Computed values

| crystal | case | method | remark | result |
|---|---|---|---|---|
| (110)-oriented silicon with hydrogen surface termination outside the reaction site | band of the symmetric Si-H stretch of SiH2 bonded to Cl and Ge (one mode per cell) at the reacting site after the step SiH2Cl2(g) → SiH2Cl* + Cl* (at two bonded surface atoms (bare Ge and bare Ge)), 1.3 nm² cell | rev-vdW-DF2 | the product may have lower forms | mean length of the bonds involved in the stretch 1.493 Å |
| hydroxylated α-Al2O3(0001) with a bridging OH density of 15.3 nm⁻² | band of the Mo-F stretch of F bonded to Mo (one mode per cell) at the reacting site after the step O-MoF5* + H2O → O-MoF4(OH)* + HF (earlier: MoF6 binds at O-H and loses F as HF), 1.4 nm² cell | PBEsol | the product may have lower forms | mean length of the bonds involved in the stretch 1.851 Å |
| a-SiO2 (4.1 OH/nm²) | band of the symmetric C-H stretch of CH3 bonded to C (one mode per cell) at the reacting site after the step O-H* + Si(nPr)(OMe)3 → O-Si(nPr)(OMe)2* + MeOH, 1.5 nm² cell | rev-vdW-DF2 | one small patch, and a learned potential made the glass; the product may have lower forms | mean length of the bonds involved in the stretch 1.102 Å |
| AlN(10-10) fully covered with Al–NH2 and N–H groups (one adsorbate per top-layer Al or N) | band of the symmetric C-H stretch of CH3 bonded to N (5 modes per cell) at the reacting site after the step N-H* + Hf(NMe2)4 → N-Hf(NMe2)3* + HNMe2, 0.9 nm² cell | r2SCAN+rVV10 | the product may have lower forms | mean length of the bonds involved in the stretch 1.104 Å |
| clean (0001) surface of ruthenium | band of the Mo-F stretch of F bonded to Mo and Ru (mixed with the skeletal bend at Ru bonded to F, Mo and 9 Ru; one mode per cell) at the reacting site after the step MoF6 → MoF5* + F*, 1.0 nm² cell | r2SCAN+rVV10 | the product may have lower forms | mean length of the bonds involved in the stretch 1.981 Å; Cartesian spring constant between the bonded atoms along the internuclear axis 11.0 eV/Å²; share of the assigned vibration in the band 67 % |
| Si0.5Ge0.5(100)-(2×1) at 1 ML H coverage (one H on each dimer atom) | band of the Si-H stretch of SiH bonded to three Ge (one mode per cell) at the reacting site after the step Si-H* + Hf(NMe2)4 → Si-Hf(NMe2)3* + HNMe2, 1.2 nm² cell | PBEsol | one random arrangement of the alloy; the product may have lower forms | mean length of the bonds involved in the stretch 1.511 Å |
| hydroxyl-covered monoclinic ZrO2(-111) with 4.5 bridged OH groups per nm² | band of the symmetric Mo-O stretch of O bonded to Mo and Zr (mixed with the skeletal bend at Zr bonded to seven O; one mode per cell) at the reacting site after the step O-H* + MoO2Cl2 → O-MoO2Cl* + HCl, 1.3 nm² cell | rev-vdW-DF2 | the product may have lower forms | mean length of the bonds involved in the stretch 1.767 Å |
| β-Si3N4(0001) with no adsorbed species | band of the C-C stretch of CH3 bonded to C (mixed with the rock of CH3 bonded to C; N-C stretch of CH3 bonded to N; the higher in wavenumber of 2 such; one mode per cell) at the reacting site after the step Hf(NEtMe)4 → Hf(NEtMe)3* + NEtMe*, 1.5 nm² cell | rev-vdW-DF2 | the product may have lower forms | mean length of the bonds involved in the stretch 1.524 Å |